r2SCAN meta-GGA gives the (110) face of BiNiIn in F$\bar{4}$3m, No. 216 (11.2 Å thin film) a density of states within about 0.2 eV of the Fermi energy of 0.428 states/eV per atom.

DFT-LDA predicts that RhMo$_{2}$V$_{3}$ in P4/mmm, No. 123 has a density of states within about 0.2 eV of the Fermi energy of 0.831 states/eV per atom.

GGA-PBEsol predicts that the (11$\bar{2}$0) face of CoTiSi$_{4}$ in R$\bar{3}$m, No. 166 (5.4 Å thin film) has a density of states within about 0.2 eV of the Fermi energy of 0.613 states/eV per atom.

HSE03 gives a (110) film of LaSb (about 15 Å thick, with Gd for the outermost La) a density of states within about 0.2 eV of the Fermi energy of 0.361 states/eV per atom, a spin polarisation near the Fermi level of 1.38 % and a highest spin moment of any atom of 7.387 μB.

MS-B86bl gives the (100) face of Ga$_{2}$In$_{2}$Ba in I4/mmm, No. 139 (9.5 Å thin film) a density of states within about 0.2 eV of the Fermi energy of 0.532 states/eV per atom.

HSE06 hybrid DFT predicts that the (10$\bar{1}$0) face of Ga$_{3}$Co$_{2}$RhZr$_{3}$ in P$\bar{6}$2m, No. 189 (12.0 Å thin film) has a density of states within about 0.2 eV of the Fermi energy of 0.503 states/eV per atom.

r²SCAN+D3(BJ)-ATM+SOC gives the (100) face of Bi$_{4}$Y$_{5}$Se in I4/m, No. 87 (4.8 Å thin film) a density of states within about 0.2 eV of the Fermi energy of 0.552 states/eV per atom.

HSE06 hybrid DFT gives Al$_{2}$SrBa in Cmcm, No. 63 a density of states within about 0.2 eV of the Fermi energy of 0.343 states/eV per atom.